Calculated properties

Formula; Space group; Case; Functional; Density of states within about 0.2 eV of the Fermi energy [states/eV per atom]
tetragonal Mn2B; #140; at 4 GPa; DFT-PBEsol; 0.801